Computed values

| crystal | space group | system | method | remark | principal ¹¹⁹Sn hyperfine coupling constant of smallest magnitude [MHz] | ¹¹⁹Sn hyperfine A-tensor eigenvalue with the second-largest absolute value [MHz] | A(¹¹⁹Sn) principal value (largest in magnitude) [MHz] |
|---|---|---|---|---|---|---|---|
| rutile tin dioxide | #136 | Mg-on-Sn substitution (Mg_Sn), charge +1, spin 3/2, about Cs symmetry, nucleus: Sn with 6 O at 2.00 to 2.18 Å, 2.18 Å from the atom with the most spin, mean of 2 alike | hybrid DFT (HSE06) | a lower, rearranged state exists; the ground state is unsure; the isotropic part lacks core polarization | 36.9 | 38.9 | 43.9 |